Computed values

| compound | space group | case | theory | remark | result |
|---|---|---|---|---|---|
| Mg5Pt2 | C2/c | (0 0 1) surface, film thickness 11.2 Å | r²SCAN | - | surface energy 1.32 J/m2 |
| MgRuFeP2 | I-4m2 | neutral Ru vacancy, 25-atom cell, from the pure elements | HSE | doubtful: it includes the strain energy of another functional's geometry | formation energy 1.79 eV |